Simulation summary

When rhombohedral HgPb4STe4 (R3m, No. 160) is calculated with PET-OMAD-S (machine-learned potential), the volume is 40.2 Å³/atom.
We ran PET-OMat-S (machine-learned potential) on tetragonal CoZr5 (P4/mmm, No. 123) and found that its volume is 20.8 Å³/atom.